Calculated properties

Formula, Symmetry, System, Theory, Remark, Result
Nb4B3C2, #63, "at the r2SCAN equilibrium geometry, lattice constants ordered c < a < b", HSE06 + Boltzmann transport with a constant relaxation time, the same calculation in r2SCAN missed its lab check on Hall coefficients for a constant mean free path; so anisotropic that a polycrystal's value can lie far from the mean, "295 K ordinary Hall coeff. (low field, B along a, − for electrons, + for holes) -2.91 ×10⁻¹⁰ m³/C; ordinary Hall coefficient for B ∥ b and ωcτ ≪ 1 at 295 K (RH < 0 for electrons) -6.17 ×10⁻¹⁰ m³/C; normal Hall coefficient at 295 K in a weak magnetic field parallel to c (negative for n-type conduction) -2.42 ×10⁻¹⁰ m³/C; low-field ordinary Hall constant at 295 K, averaged over field directions (positive if hole-like) -3.83 ×10⁻¹⁰ m³/C"
"fluorinated anatase TiO2(101), with 10.3 F per nm²", -, "reaction Ti(CH3)2* + F* + Al(CH3)3(g) → Ti(CH3)3* + AlF(CH3)2(g) at a top Ti atom (originally bonded to 4 O and 2 F), 1.16 nm² cell", HSE06-D3(BJ)//r2SCAN+rVV10, not checked against measurements; a state may be metastable, reaction energy of the ligand's uptake 1.71 eV
rutile TiO2 with 1 Ti replaced by Ba and 2 by Ta in a supercell of 16 formula units, -, "minimum-energy configuration among those tried, relaxed to σ = 0, SG P1, ideal rutile axes a ≤ b, one domain, 0 K, constant strain", DFT (LDA), "the same calculation in r2SCAN+rVV10 missed its lab check; the rutile cell is partly reconstructed; the rutile cell can't hold a distortion that may lower it; the cell is polar, so this may be a frozen ferroelectric's response; undoped rutile TiO2 comes out much too soft", "c-axis relative permittivity between −1 and +1 MV/cm 225; P_ind (1 MV/cm, c axis, stiffer polarity) 16.09 μC/cm2; U_stored (1 MV/cm, E ∥ c, stiffer polarity) 7.41 J/cm³; field-induced polarization at 1 MV/cm along c (softer field polarity) 23.52 μC/cm2; U_stored (E = 1 MV/cm, E ∥ c, softer polarity) 11.76 J/cm³"
InP (indium phosphide), -, Pt interstitial defect, DD-RSH-CAM, a lower state may be missing; this method missed its lab check on levels, "zero-phonon line energy E_ZPL for capture of an electron by the defect with charge +1 1.03 eV; structural relaxation energy after a defect of charge +1 captures an electron 0.20 eV; mean phonon energy Eph for capture of an electron by the +1 charge state 26 meV; Huang–Rhys factor S (lower bound, electron capture, q = +1) 7.6; classical energy barrier to non-radiative electron capture by the defect in charge state +1 0.87 eV; emission maximum assuming radiative electron capture by a center of charge +1 0.83 eV"
cubic indium oxide, -, "O self-interstitial neighboring Ti replacing In, lowest-energy configuration for each charge state", DFT-HSE06, the supercell may bias an open shell's anisotropy; not checked against measurements, "lowest diagonal component of the elastic dipole tensor in its principal axes, for charge state +2 and a Fermi level at the valence band edge (positive if it swells the crystal) 1.2 eV; second-largest principal value of the elastic dipole tensor Pij at q = +2 with the Fermi level at the valence band edge (positive sign for expansion) 2.7 eV; largest eigenvalue of the defect force-dipole tensor at charge +2, with the Fermi level at the valence band edge (positive when the defect expands the lattice) 6.8 eV"
4H-silicon carbide, -, "Si vacancy neighboring As replacing Si, 4H polytype, charge -1, spin 1, on the quasi-cubic site of Si and the quasi-cubic site of Si, about C1 symmetry, nucleus: Si with 4 C at 1.83 to 1.90 Å, 1.83 Å from the atom with the most spin, the higher in isotropic coupling's size of 2 such", DFT-HSE06, the isotropic part lacks core polarization, isotropic part of the ²⁹Si hyperfine tensor 16.8 MHz; ²⁹Si anisotropic hyperfine parameter b (with A∥ = a + 2b) 0.18 MHz
LaIr3Ge2, #191, cell and coordinates from the r²SCAN meta-GGA, HSE06 + Boltzmann transport with a constant mean free path, the same calculation in r2SCAN missed its lab check; so anisotropic that a polycrystal's value can lie far from the mean, "295 K ordinary Hall coeff. (low field, B along a, − for electrons, + for holes) 1.08 ×10⁻¹⁰ m³/C; normal Hall coefficient at 295 K in a weak magnetic field parallel to c (negative for n-type conduction) -10.7 ×10⁻¹⁰ m³/C; low-field ordinary Hall constant at 295 K, averaged over field directions (positive if hole-like) -2.85 ×10⁻¹⁰ m³/C"
parallel bilayer of H-MoTe2 midway between AbA BcB and AbA CaC stacking, -, "anion positions in capital letters, lowest atomic plane first", rev-vdW-DF2 in Quantum ESPRESSO on VASP's geometries, not checked against measurements; sensitive to the choice of valence shells, energy measured from that of the AbA BcB registry 18.51 meV per unit cell
C2H4 adsorbed on amorphous SiO2 with 4.1 OH per nm², -, "coverage 0.69 per nm², intact", RPBE-D3//r2SCAN+rVV10, "the same calculation in r2SCAN+rVV10 missed its lab check; one small patch, and a learned potential made the glass; the surface is metastable, as it has a lower form; at best metastable, as a reacted form is lower in r2SCAN+rVV10", binding energy to the surface (negative if bound) -0.43 eV
atomic O on the Al-terminated θ-CuAl2(001) surface, -, "1.4 O atoms/nm², most stable site", rev-vdW-DF2, -, vertical position of O above the clean surface's outermost atoms 0.97 angstrom; shortest O–Al distance 1.84 angstrom; Bader charge on O -1.73 e
gas-phase reaction Fe(CO)4(CNMe) → Fe(CO)4 + CNMe, -, CNMe: methyl isocyanide, a collision-limit estimate on ωB97M-V//PBE0-D3(BJ), "not checked against measurements; unsure, as CCSD(T) disagrees; a ground state's spin is unsure", "upper-bound log10 k(p→∞) at 200 °C, with k in s⁻¹ 1.7; upper-bound log10 k(p→∞) at 300 °C, with k in s⁻¹ 4.7; upper-bound log10 k(p→∞) at 400 °C, with k in s⁻¹ 6.9"
thermal ALD cycle CoCl2 → purge → Si2Cl6 → purge → H2 → purge for CoSi2 on the Si-terminated (111) surface of CoSi2, -, "doses: 10 Pa for 2 s then 100 Pa for 10 s then 100 Pa for 10 s, with 5 s purges", a mean-field microkinetic model on rev-vdW-DF2 (worse than guessing on published processes), "this model missed its lab check; growth from the precursor alone may be false; some by-products' volatility is assumed; saturation is unsure, as dense layers rebuild the surface; self-limited growth, off the film's composition; growth may be false, as a reactant would probably just condense", "net GPC (Co, 100 °C) 1.1 atoms/nm²; net GPC (Si, 100 °C) 0.00 atoms/nm²; net GPC (Co, 200 °C) 2.5 atoms/nm²; net GPC (Si, 200 °C) 0.00 atoms/nm²"
monoclinic hafnium oxide, #14, "C replacing O neighboring C replacing O, charge +1, spin 1/2, on the O site with 3 Hf at a mean 2.08 Å and the O site with 3 Hf at a mean 2.08 Å, about C1 symmetry, nucleus: Hf with 5 O at 2.08 to 2.18 Å and 2 C at 2.22 to 2.29 Å, 2.29 Å from the atom with the most spin", DFT-HSE06, -, site spin magnetisation (Voronoi-cell integration) 0.168 electrons; spin-up minus spin-down p occupation in the atom's PAW sphere 0.009 electrons; d-orbital spin population in the atom's PAW sphere 0.139 electrons
Si(100)-(2×1)-H phase with all dimers doubly occupied as H–Si–Si–H, -, "band of the rock of CH3 bonded to C (mixed with the N-C stretch of CH3 bonded to N; the lower in wavenumber of 2 such; one mode per cell) at the reacting site after the step Si-H* + Hf(NEtMe)4 → Si-NEtMe* + HfH(NEtMe)3, supercell cross-section 1.2 nm²", r2SCAN+rVV10, the product may have lower forms, assigned motion's contribution to the vibrational band 22 %
amorphous In-Zn oxide (In:Zn = 2:1), -, "O atom (bonded to 3 In and 1 Zn; 2.89 Å from the defect) at an O vacancy holding one H (charge -1; as H on metal; the missing O was bonded to 3 In; nearest metals In at 1.5 Å, In at 2.1 Å, In at 2.4 Å, Zn at 2.4 Å and In at 3.6 Å)", DFT-r2SCAN, "such values missed their lab check; a learned potential made the glass; it may ionize in a larger cell; metals trap two of the electrons, and in HSE06 such forms are almost never as stable as charge +1; includes a lasting rearrangement of the glass", oxygen-17 quadrupolar coupling C_Q 2.86 MHz; EFG asymmetry parameter η 0.36
YSi, Cmcm, 0.2 at.% excess Y, RPBE + transition-state theory with r2SCAN vibrations, the same calculation in r2SCAN missed its lab check on diffusion in compounds; a lower path may exist, Ea of the net-transport (non-tracer) diffusivity of Y along a at 300 °C 3.22 eV; log₁₀(Da / cm² s⁻¹) for net Y transport at 100 °C (non-tracer) -46.4; log₁₀(Da / cm² s⁻¹) for net Y transport at 300 °C (non-tracer) -31.2; log₁₀(Da / cm² s⁻¹) for net Y transport at 400 °C (non-tracer) -27.0